Calculated properties

At the N12 level, the (100) surface of tetragonal CoCuTi6 in I4/mmm (6.3 Å film) shows a work function of 3.66 eV.
At the GGA-PBEsol level, the (010) surface of orthorhombic Ag2AsS3 in Imm2 (17.1 Å film) shows a work function of 5.47 eV.
According to r2SCAN meta-GGA, a (110) thin film of CuIr (about 8 Å thick ({110} on the underlying tetragonal axes), with Ni for the outermost Cu) (remark: doubtful) has a work function of 5.18 eV.
At the optB86b-vdW level, the (11-20) surface of trigonal CCrNW in P3m1 (7.0 Å film) shows a work function of 4.86 eV.
According to DFT-LDA, the (10-10) surface of hexagonal SiSn2Sr6 in P-62m (14.9 Å film) has a work function of 1.15 eV.
At the HSE06 hybrid DFT level, a (110) thin film of AgCu3 (about 8 Å thick ({100} on the underlying cubic axes)) (remark: doubtful) shows a work function of 4.19 eV.
At the optB88-vdW level, the (110) surface of tetragonal Co4CuSc5 in P4/mmm (6.5 Å film) shows a work function of 3.39 eV.
At the HSE03 level, a (110) film of Ba2MgAu (about 8 Å thick (on the ordered crystal's own axes), with Cu for the outermost Au) shows a work function of 2.37 eV.
At the r2SCAN meta-GGA level, the neutral V_Cl defect in a sheet of ClHgTe (36-atom cell) (remark: doubtful) shows a work function of 4.32 eV.
At the r²SCAN+SOC level, the (11-20) surface of rhombohedral C2Y3 in R-3m (7.2 Å film) shows a work function of 2.42 eV.
At the GGA-PBEsol level, a (11-20) thin film of AlSr (about 9 Å thick, with In for the outermost Al) shows a work function of 3.36 eV.
At the GGA-PBEsol level, the (110) surface of La3Cu in P4/mmm (12.8 Å film) shows a work function of 2.89 eV.
According to r2SCAN meta-GGA, a (010) thin film of Ga3Mg2Ni (about 8 Å thick (on the ordered crystal's own axes)) has a work function of 3.93 eV.
At the rev-vdW-DF2 level, the (11-20) surface of Hf2CSb in R-3m (8.5 Å film) shows a work function of 4.36 eV.
At the GGA-PBEsol level, a (0001) film of Au3Cu (about 12 Å thick ({0001} on the underlying hexagonal axes), with Pd for the outermost Au) shows a work function of 5.19 eV.
According to TASK, a (111) thin film of Nb (columbium) (about 11 Å thick) has a work function of 3.78 eV.
According to vdW-DF-C09, the (110) surface of AuCu2Zn in Pmm2 (8.7 Å film) has a work function of 4.77 eV.
According to r²SCAN+D3(BJ)-ATM, the (110) surface of tetragonal RhTa5 in P4/mmm (4.6 Å film) has a work function of 4.48 eV.
According to r2SCAN meta-GGA, the (010) surface of monoclinic C4HfW3 in C2/m (6.2 Å film) has a work function of 4.15 eV.
At the GGA-PBEsol level, the (110) surface of tetragonal AgAuIn in I4mm (7.6 Å film) shows a work function of 4.57 eV.
According to DFT-LDA, the (110) surface of orthorhombic CGeTi3 in Cmcm (12.1 Å film) has a work function of 3.35 eV.
According to GGA-PBEsol, the (110) surface of tetragonal BaSr4Zn in P4/mmm (8.5 Å film) has a work function of 2.58 eV.
According to rMS-RPBEl, the neutral S_Se defect (site 2 of 5) in a sheet of Mo2NbSSe5 (27-atom cell) has a work function of 5.36 eV.
At the GGA-PBEsol level, the (110) surface of tetragonal AuHfIn in I4/mmm (9.5 Å film) shows a work function of 4.39 eV.
At the DFT-LDA level, the (110) surface of tetragonal La2ScZn in P4mm (5.0 Å film) shows a work function of 3.27 eV.
According to GGA-PBEsol, a (110) film of W2Mo3 (about 9 Å thick, with Co for the outermost Mo) has a work function of 4.63 eV.
According to r²SCAN+rVV10, the (10-10) surface of hexagonal In2Mg6Zn in P-62m (7.0 Å film) has a work function of 4.01 eV.
According to GGA-PBEsol, the (101) surface of Ti3GaN in P4/mbm (13.5 Å film) has a work function of 3.42 eV.
According to r2SCAN meta-GGA, the (010) surface of monoclinic CaN6Zr5 in C2/m (9.7 Å film) has a work function of 2.65 eV.
At the optB86b-vdW level, the (110) surface of cubic MnAl (manganese aluminum) in Pm-3m (6.2 Å film) shows a work function of 4.81 eV.
At the GGA-PBEsol level, the (11-20) surface of rhombohedral Hf2ScZr4 in R-3m (4.8 Å film) shows a work function of 3.23 eV.
According to HSE06 hybrid DFT, the (11-20) surface of hexagonal GaPdSc in P-6m2 (13.1 Å film) has a work function of 4.38 eV.